First-principles data

1. Ta2Nb2S5Te3 in No. 8: PBE+D3(BJ) enthalpy of formation -0.86 eV atom⁻¹
2. Ge2SiN4 in No. 74, -3% biaxial strain parallel to (001): SevenNet-0+D3(BJ) (machine-learned potential) volume 9.2 Å³ per atom
3. HfZrS4 in I-4m2: DFT-r2SCAN computed smallest direct gap 1.277 eV
4. Li2Ga2SeTe3 in No. 42: rev-vdW-DF2 (remark: doubtful: it includes the strain energy of another functional's geometry) enthalpy of formation -0.57 eV atom⁻¹